1. URh2Si2 (Fmmm): DFT (r2SCAN) ΔH_f -1.0 eV atom⁻¹
2. Mn6C (P-31m): DFT (LDA) ΔH_f -0.1 eV atom⁻¹
3. Sc4TiSe3 (Cmmm): DFT (LDA) (remark: not the ground state; doubtful: it includes the strain energy of another functional's geometry) ΔH_f -1.0 eV atom⁻¹
4. Sc2IrAgAl4 (Amm2): MACE-MPA-0 (machine-learned potential) ΔH_f -0.6 eV atom⁻¹
5. Cu4GeSb3 (Pm-3m): hybrid DFT (HSE06) ΔH_f 0.2 eV atom⁻¹
6. HfPt3Si4 (Pm): DFT (PBEsol) ΔH_f -0.6 eV atom⁻¹
7. SrCdCr2O8 (I-4m2): SCAN+rVV10 ΔH_f -2.1 eV atom⁻¹
8. PdPtLiZn (I4/mmm): vdW-DF2 ΔH_f -0.6 eV atom⁻¹
9. Y4PdAu2Zn (R-3m): DFT (r2SCAN) ΔH_f -0.8 eV atom⁻¹
10. Li5RuO4 (C2/m): TPSS (remark: doubtful: it includes the strain energy of another functional's geometry) ΔH_f -1.6 eV atom⁻¹
11. Nb2SSeTe2 (P3m1): r2SCAN+rVV10 ΔH_f -0.8 eV atom⁻¹
12. Rb3NiH6 (Fm-3m): DFT (r2SCAN) ΔH_f -0.2 eV atom⁻¹
13. Ge4RuP4 (P1): MS2 (remark: doubtful: it includes the strain energy of another functional's geometry) ΔH_f -0.2 eV atom⁻¹
14. Na4CuP2 (R-3m): MACE-MPA-0 (machine-learned potential) ΔH_f -0.3 eV atom⁻¹
15. BaAgSeF (P4/nmm): DFT (LDA) ΔH_f -2.1 eV atom⁻¹
16. diruthenium trisilicide (P-3m1): hybrid DFT (HSE06) (remark: doubtful: it includes the strain energy of another functional's geometry) ΔH_f -0.5 eV atom⁻¹
17. AuNiF6 (P3): r2SCAN+rVV10 ΔH_f -1.5 eV atom⁻¹
18. SrZnSi (P-6m2): DFT (PBEsol) ΔH_f -0.4 eV atom⁻¹
19. NbPdNi2Si4 (Pm): SevenNet-l3i5 (machine-learned potential) ΔH_f -0.5 eV atom⁻¹
20. Li8Pb (I4/mmm): PET-OMat-S (machine-learned potential) ΔH_f -0.1 eV atom⁻¹
21. PbFBr (Cmcm), started as P21/m: PET-MAD-S 1.6 (machine-learned potential) (remark: doubtful: it includes the strain energy of another functional's geometry) ΔH_f -1.9 eV atom⁻¹
22. NiAuIn (Imma): DFT (PBEsol) ΔH_f -0.1 eV atom⁻¹
23. Ag4Ga (I-42m): PET-OMat-S (machine-learned potential) ΔH_f 0.1 eV atom⁻¹
24. PtZn2Ge (P63/mmc): rMS-RPBEl (remark: doubtful: it includes the strain energy of another functional's geometry) ΔH_f -0.3 eV atom⁻¹